DFT results

| Crystal | Space group | Theory | Result |
|---|---|---|---|
| Sr2PdCu4Sb3 | P-4m2 | DFT-r2SCAN | nearest-neighbour bond length d(Cu–Sb) 2.57 Å; nearest-neighbour bond length d(Pd–Cu) 2.60 Å; nearest-neighbour bond length d(Sr–Sb) 3.38 Å |
| Rb4PtSi2O7 | P-1 | DFT-r2SCAN | Pugh's ratio B/G 2.25; longitudinal wave velocity 3.67 km s⁻¹; v_t 1.94 km s⁻¹; v_m 2.17 km s⁻¹; T_D 242 K; minimum phonon thermal conductivity 0.59 W m⁻¹ K⁻¹ |
| Ba₅Si₄ | C2/m | DFT-r2SCAN | ⟨q_Bader⟩(Ba) 1.09 e; ⟨q_Bader⟩(Si) -1.36 e |
| CuCdVO4 | Cmcm | DFT-r2SCAN | C44 22.0 GPa; C55 36.8 GPa; C66 23.1 GPa |